Computed values

symmetric [1-10] tilt grain boundary on the (112) plane of C11b MoSi2 containing Ti in place of Si, number of solute atoms per unit GB area = 1.22 nm⁻² by DFT (r2SCAN) (remark: not checked against measurements) => segregation energy from the same sort of site in bulk MoSi2 (negative if bound) (most stable site) -1.28 eV